MgZr3Cu4 in Im-3m, no. 229 by DFT-PBE => ρ_calc 6.67 g/cc, E_coh per atom 4.38 eV atom⁻¹, density of states at the Fermi energy 0.85 per eV per atom
YGeTe in P4/nmm, no. 129 by DFT-r2SCAN => ρ_calc 6.27 g/cc, E_coh per atom 4.44 eV atom⁻¹, density of states at the Fermi energy 0.47 per eV per atom
Mg2TiO3(TeO3) in R-3, no. 148 by r2SCAN+rVV10 => ρ_calc 4.30 g/cc, formation energy with respect to competing phases 28 meV/atom, E_coh per atom 5.41 eV atom⁻¹
AlCrWO6 in P42nm by r2SCAN+U => αV/3 (r2SCAN+U, full QHA, 300 K) 4.4 ppm/°C, proportion of the positive part of the thermal expansion coefficient α at 300 K cancelled by phonons with Grüneisen parameter γ < 0, from r2SCAN with a Hubbard U correction 0.0 %
GdAu in Pnma by DFT-r2SCAN => maximum atomic magnetic moment μ_max 7.14 Bohr magnetons, μ_0M_s 0.00 T, magnitude of the spin polarization at the Fermi level 0.0 %, magnetic energy difference ΔE = E_other − EFM (lowest-energy other order) -9 meV per magnetic atom
Au4IrO4 in C2/m by DFT-r2SCAN => net magnetic moment μ 0.00 Bohr magnetons per atom
Cs2NaP in P63/mmc by LAK => cell volume per atom 39.4 Å³/atom
VTcBr6 in P-31m, no. 162 by r2SCAN+U+rVV10 => cell volume per atom 29.3 Å³/atom
Fe6Rh2N in I4/mmm by DFT-r2SCAN => cell volume per atom 12.1 Å³/atom
CsGa3As2S2 in I-4m2, no. 119 by DFT-HSE06 => calculated electronic band gap 1.78 eV
CsLiCdSe2 in I-4m2, no. 119 by DFT-HSE06 => calculated electronic band gap 2.63 eV
RbAu2Br7 in P1 by r2SCAN+rVV10 => net magnetic moment μ 0.00 Bohr magnetons per atom
Sc(SO4)Br in C2/c, no. 15 by r2SCAN+rVV10 => ρ_calc 3.24 g/cc, formation energy with respect to competing phases 24 meV/atom, E_coh per atom 5.07 eV atom⁻¹
KU2O6 in P4/nmm, no. 129 by r2SCAN+U => cell volume per atom 16.9 Å³/atom
WMn2B2 in P42/mnm, no. 136 by DFT-r2SCAN => ΔEf -0.36 eV atom⁻¹
KNi2As2 in P-3m1, no. 164 by DFT-r2SCAN => ΔEf -0.38 eV atom⁻¹